Calculated properties

With r²SCAN+rVV10 with HSE06 band edges, we obtain for a PtSeS/GaSe van der Waals heterostructure an electron barrier from the lower sheet into the upper of -1.18 eV.
With r²SCAN+rVV10 with HSE06 band edges, we obtain for InOBr on HfS2 an electron barrier from the lower sheet into the upper of 0.574 eV.